compound & space group & case & functional & remark & result \\
\hline
4H-SiC & - & P–vacancy defect pair (P_Si–V_Si), first defect on the hexagonal (h) and second on the cubic (k) Si site, net magnetic moment 2 μB when the charge is -1 and 1 μB when it is -2 & HISS & such values missed their lab check & photoluminescence linewidth at 0 K for recombination of a conduction-band electron with the defect in charge state -1 0.43 eV; luminescence band width at 0 K for capture of a hole by the defect with charge -2 0.41 eV \\
α-Al2O3 & - & interstitial Al (Al_i), spin-polarized, total moment 1 μB at charge state 0 and 0 μB at charge state -1, not the lowest-energy structure but a metastable one at charge state 0 & HSE & such values missed their lab check & luminescence band width at 0 K for capture of a hole by the defect with charge -1 0.65 eV \\
HfZrO4 & #7 & Ge atom occupying a Hf lattice site (Ge_Hf), M_tot = 1 μ_B at q = -1, M_tot = 0 μ_B at q = -2 & DD-r2SCAN & one charge is never the lowest (negative U); such values missed their lab check & photoluminescence linewidth at 0 K for recombination of a conduction-band electron with the defect in charge state -1 0.58 eV \\
monoclinic HfO2 & #14 & Y–vacancy defect pair (Y_Hf–V_O), O site type: 3 × Hf at mean 2.08 Å, spin polarization 0 μB at q = +1 and 1 μB at q = 0, metastable minimum used for q = 0 & DD-r2SCAN & such values missed their lab check & photoluminescence linewidth at 0 K for recombination of a conduction-band electron with the defect in charge state +1 0.53 eV \\
rutile SnO2 & P42/mnm & Os on Sn's site, net spin 2 μB at charge +2 and 3 μB at charge +1, in a metastable form at charge +2 & HSE & such values missed their lab check & photoluminescence linewidth at 0 K for recombination of a conduction-band electron with the defect in charge state +2 0.53 eV \\
zinc-blende SiGe & - & Cu atom occupying a Si lattice site (Cu_Si), atomically ordered alloy, net magnetization 1 μB/cell (q = -2), 0 μB/cell (q = -3) & HSE & such values missed their lab check & luminescence band width at 0 K for capture of a hole by the defect with charge -3 0.09 eV \\
rutile (TiO2) & - & Mn atom occupying a Ti lattice site (Mn_Ti), M_tot = 3 μ_B at q = 0, M_tot = 4 μ_B at q = -1 & DD-r2SCAN & depends on the cell's size; the host also self-traps holes; such values missed their lab check & luminescence band width at 0 K for capture of a hole by the defect with charge -1 0.50 eV \\
zinc-blende InP & F-43m & Tc on In's site, net spin 1 μB at charge +1 and 0 μB at charge 0 & HISS & such values missed their lab check & photoluminescence linewidth at 0 K for recombination of a conduction-band electron with the defect in charge state +1 0.13 eV; luminescence band width at 0 K for capture of a hole by the defect with charge 0 0.12 eV \\
Si-I & - & Bi–Te defect pair (Bi_Si–Te_Si), M_tot = 1 μ_B at q = +2, M_tot = 0 μ_B at q = +1 & DD-r2SCAN & one charge is never the lowest (negative U); it has rearranged away from the named sites; the pair isn't bound at some charges; such values missed their lab check & photoluminescence linewidth at 0 K for recombination of a conduction-band electron with the defect in charge state +2 0.08 eV \\
hexagonal La2O3 & #164 & C atom occupying an O lattice site (C_O), spin-polarized, total moment 1 μB at charge state +5 and 0 μB at charge state +4, not the lowest-energy structure but a metastable one at charge state +5 & DD-r2SCAN & it has rearranged away from the named sites; one charge is never the lowest (negative U); an unsure charge correction; such values missed their lab check & photoluminescence linewidth at 0 K for recombination of a conduction-band electron with the defect in charge state +5 0.58 eV \\
wurtzite AlN & #186 & B–vacancy defect pair (B_Al–V_N), M_tot = 0 μ_B at q = +3, M_tot = 1 μ_B at q = +2 & r²SCAN & such values missed their lab check & photoluminescence linewidth at 0 K for recombination of a conduction-band electron with the defect in charge state +3 0.54 eV \\
diamond-cubic Ge & - & Al–In defect pair (Al_Ge–In_Ge), M_tot = 0 μ_B at q = 0, M_tot = 1 μ_B at q = -1 & HSE & the pair isn't bound at some charges; such values missed their lab check & photoluminescence linewidth at 0 K for recombination of a conduction-band electron with the defect in charge state 0 0.13 eV \\